- Cd5HgS2Se4 (space group P3), Ag substituting for Cd (next to 1 S and 3 Se), 1 in 15: HSE06 computed largest spacing between adjacent energy levels near the Fermi level 1.017 eV, computed ε(lowest unoccupied) − ε(highest occupied) 0.000 eV, max. atomic spin moment m_s 0.149 μB
- orthorhombic BaSr3Au2O (barium strontium gold oxide) (space group Immm, orthorhombic): TM average DOS within approximately ±0.4 eV of the Fermi level 0.592 states/eV per atom
- tetragonal intermetallic Sc5Pd4Al (space group P4/mmm, tetragonal): WC average DOS within approximately ±0.2 eV of the Fermi level 0.661 states/eV per atom
- tetragonal La3Cu4P4O2 (space group I4/mmm, tetragonal): N12 computed band gap 0.00 eV
- tetragonal Sr2Cu2SSeF2 (space group P4mm, tetragonal), Cu_Se×, 32-atom cell: r2SCANh (remark: doubtful) computed largest spacing between adjacent energy levels near the Fermi level 1.300 eV, total magnetization of the cell 1 μB
- trigonal intermetallic Pd2In3 (space group P-3m1, trigonal), (11-20) surface, 6.8 Å film: MACE-MPA-0 (machine-learned potential) specific surface energy 0.71 J/m²
- trigonal intermetallic SrCaZn2Sn2 (space group P3m1, trigonal): r2SCAN (remark: doubtful: it relaxed to a cell whose proportions differ from the given one's by over 8%) lowest zone-center optical phonon frequency (negative if imaginary) 35.87 cm^-1
- Hg2Zn4SeTe5 (space group P3m1), Sb substituting for Zn (site 1 of 4), 1 in 12: LDA (remark: doubtful: it includes the strain energy of another functional's geometry) substitutional energy 2.33 eV
- HgZnSe2 (space group Cm), (010) surface, 4.1 Å film: r2SCAN specific surface energy 0.23 J/m²
- intermetallic NbPt2, (110) surface slab, about 10 Å thick: r2SCAN average DOS within approximately ±0.2 eV of the Fermi level 0.550 states/eV per atom
- FePt2Ni9 (space group P4/mmm): PBEsol average DOS within approximately ±0.4 eV of the Fermi level 1.270 states/eV per atom, spin polarization around the Fermi energy -48.58 %, max. atomic spin moment m_s 2.869 μB
- scheelite-type strontium molybdate, Al_Mo, 1 in 4: r2SCAN lattice parameter a 5.409 Å, lattice parameter c 12.03 Å, mean dopant–neighbour distance over the 4 closest atoms 1.763 Å, change in cell volume per atom -0.031 %
- TaVSi (space group Pnma): PET-OMat-S (machine-learned potential) (remark: without LO-TO splitting) highest-frequency Γ mode without LO–TO splitting 457 cm^-1
- LaRh4Sn6 (space group I-42m), (001) surface, 14.4 Å film: r2SCAN vacuum work function 4.73 eV
- orthorhombic intermetallic CsKCdSn (space group Amm2, orthorhombic), Cd_Sn× (site 2 of 2), 32-atom cell: r2SCAN mean radial shift ⟨Δr⟩ of the defect's first neighbours (negative if inward) -0.020 Å, maximum host-atom displacement 0.345 Å
- monoclinic Ta2PtGe2 (tantalum platinum germanide) (space group C2/m, monoclinic): HSE06 average DOS within approximately ±0.4 eV of the Fermi level 0.222 states/eV per atom
- TiTaMoIr (space group F-43m), (110) surface, 6.6 Å film: HSE06 average DOS within approximately ±0.2 eV of the Fermi level 0.527 states/eV per atom
- monoclinic double perovskite Sr2ScNbO6, Cl_O (site 2 of 3), 1 in 24: DD-RSH-CAM computed ε(lowest unoccupied) − ε(highest occupied) 0.000 eV
- orthorhombic intermetallic Cr2Fe (space group Fmmm, orthorhombic): r2SCAN (remark: doubtful: the cells may be in different spin or electronic states, so their differences needn't come from the stated change) mean NN distance 2.436 Å, shortest nearest-neighbor distance 2.436 Å
- rhombohedral intermetallic CoCuAl3 (space group R3m, rhombohedral): PBEsol lattice parameter a 2.740 Å, lattice parameter c 31.37 Å, ρ_calc 4.969 g/cc, mean NN distance 2.521 Å, shortest nearest-neighbor distance 2.409 Å
- tetragonal intermetallic VIr6Rh (space group P4/mmm, tetragonal), Ir_V×, 32-atom cell: PBEsol average DOS within approximately ±0.4 eV of the Fermi level 0.948 states/eV per atom
- monoclinic Sr2YScAg2S2Se4 (space group C2/m, monoclinic): r2SCAN ΔE_f -1.73 eV atom⁻¹
- Sc5As4Se (space group I4/m): PBEsol average DOS within approximately ±0.4 eV of the Fermi level 0.264 states/eV per atom
- trigonal SnBi4S7 (tin bismuth sulfide) (space group P-3m1, trigonal), As_S (site 2 of 4), 1 in 21: optB86b-vdW (remark: doubtful) total magnetization of the cell 0.489 μB, max. atomic spin moment m_s 0.094 μB